Computed values

Compound & Symmetry & Method & Remark & Mixing energy relative to Sb$_{4}$Te$_{3}$ and As$_{4}$Te$_{3}$ in the R$\bar{3}$m structure [meV atom⁻¹] \\
\hline
SbAs$_{3}$Te$_{3}$ & No. 8 & PET-OMAD-S (machine-learned potential) & doubtful: it includes the strain energy of another functional's geometry & 2.856 \\